At the PBEsol+U+V (U and V by linear response) level, LaCu3AlTc3O12 [R-3, no. 148] (element: Tc) shows a largest moment of an atom by PBEsol+U+V of 1.68 μB. According to PBEsol+U+V (U and V by linear response), Ti6VTc3O20 [I41md] (element: V) has a largest moment of an atom by PBEsol+U+V of 1.70 μB. According to PBEsol+U+V (U and V by linear response), MnO2 [I4/m] (element: Mn) has a largest moment of an atom by PBEsol+U+V of 2.78 μB. According to PBEsol+U+V (U and V by linear response), tetragonal spinel CuRh2O4 (element: Rh) has a largest moment of an atom by PBEsol+U+V of 0.74 μB. According to PBEsol+U+V (U and V by linear response), V3O4 [I4_1md, no. 109] (element: V) has a largest moment of an atom by PBEsol+U+V of 1.89 μB.